Simulation summary

Task: estimate the HSE06+D3 result for Sb2SnTe3Se2 (P1).
Answer: calculated band gap 1.65 eV

Q: What does DFT (PBEsol) give for Ti2Pt2S5O3 (Cm)?
A: The calculated band gap is 0.00 eV.

Task: estimate the DFT-LDA result for MnFeB8 (P2/m, #10).
Answer: calculated band gap 0.00 eV

Q: What does HSE06 hybrid DFT give for Cs3CrF6 (Fm-3m, #225)?
A: The calculated band gap is 5.98 eV.

Q: What does HSE06 hybrid DFT give for a (110)-oriented film of PtPdCu2 (t ≈ 8 Å, outermost Cu atoms replaced with Ag)?
A: The calculated band gap is 0.00 eV.

Q: What does DFT (PBEsol) give for a (110) slab of Y2NiF8 (C2/m, #12) (11.0 Å thick)?
A: The calculated band gap is 1.35 eV.

Task: estimate the DFT-LDA result for a (010) slab of Li2TaO3 (C2/m, #12) (4.4 Å thick).
Answer: calculated band gap 1.92 eV

Q: What does MS1 give for a (100) slab of nickel arsenic sulfide (Pca21, #29) (11.2 Å thick)?
A: The calculated band gap is 0.00 eV.

Task: estimate the r2SCAN meta-GGA result for AgLiCdSiSe3S (P1).
Answer: calculated band gap 1.60 eV

Q: What does vdW-DF-C09 give for a (001)-oriented film of Pt6Cu5Sb (≈12-Å-thick layer with the outermost Cu substituted by Au, indices in the ordered crystal's lattice basis)?
A: The calculated band gap is 0.00 eV.

Task: estimate the r2SCAN meta-GGA result for PtPdNi2SiGe3 (Pm, #6).
Answer: calculated band gap 0.00 eV

Task: estimate the r2SCAN meta-GGA result for the (100) surface of CsCo3O6 (C2/m) (9.4 Å film) (remark: doubtful: the gap is so narrow that the bands may be crossed or inverted).
Answer: calculated band gap 0.02 eV

Task: estimate the HSE06 hybrid DFT result for a (010) slab of SrPdNiGa5 (Imm2, #44) (7.1 Å thick).
Answer: calculated band gap 0.00 eV

Q: What does r2SCAN meta-GGA give for YSc8 (I4/mmm, #139)?
A: The calculated band gap is 0.00 eV.

Task: estimate the HSE06 hybrid DFT result for Ca3Y3P3TeS2 (Cm, #8).
Answer: calculated band gap 1.27 eV

Q: What does DFT (PBEsol) give for a (010) slab of V5Ru6Si (Cmmm, #65) (12.7 Å thick)?
A: The calculated band gap is 0.00 eV.

Q: What does BEEF-vdW give for RhPSe (P213, #198)?
A: The calculated band gap is 1.02 eV.

Task: estimate the HSE06 hybrid DFT result for the (10-10) surface of Zr3O (R-3c) (4.8 Å film).
Answer: calculated band gap 0.00 eV

Task: estimate the DFT-LDA result for a (100) slab of TiGeO4 (C2/m, #12) (9.3 Å thick).
Answer: calculated band gap 2.00 eV

Task: estimate the r2SCAN+D3(BJ) result for Al2SnBr6 (R3).
Answer: calculated band gap 2.48 eV

Q: What does DFT-LDA give for Ba2In5Al2Ga (P-4m2, #115)?
A: The calculated band gap is 0.00 eV.

Task: estimate the DFT (PBEsol) result for In2TaNbO8 (C2).
Answer: calculated band gap 3.26 eV

Q: What does GW (G₀W₀@r2SCAN) give for K4AgAuBr10 (P4mm, #99)?
A: The calculated band gap is 0.97 eV.

Task: estimate the HSEsol result for MgSc5Cu4Ni2 (Cm, #8).
Answer: calculated band gap 0.00 eV

Task: estimate the HSE12 result for a (100) slab of InAlAsSb (Pmn21, #31) (15.1 Å thick).
Answer: calculated band gap 1.78 eV

Task: estimate the PBEsol+D3(BJ) result for Ga2Al2As3Bi (Cm, #8).
Answer: calculated band gap 0.00 eV

Task: estimate the HISS result for a (110)-oriented film of Mn4FePtNi4 (around 9 Å in thickness, indices relative to the ordered structure's axes).
Answer: calculated band gap 0.00 eV

Task: estimate the HSE06 hybrid DFT result for a (110) slab of MoRh4 (I4/m, #87) (12.8 Å thick).
Answer: calculated band gap 0.00 eV

Task: estimate the HSE06 hybrid DFT result for Sc3Se (I-4).
Answer: calculated band gap 0.00 eV

Task: estimate the HSE06 hybrid DFT result for a (0001) film of Zr3In (about 10 Å thick, with Al for the outermost In).
Answer: calculated band gap 0.00 eV

Q: What does HSE06+D3 give for HfZrTiSe6 (Cm)?
A: The calculated band gap is 0.64 eV.

Q: What does PBEsol+DMFT give for Cu5AgZnO8 (Immm, #71)?
A: The calculated band gap is 0.00 eV.